DFT results

Formula, Space group, Theory, Theoretical bandgap [eV]
tetragonal AgF4Ra, "I4/mcm, no. 140", HSE06, 3.02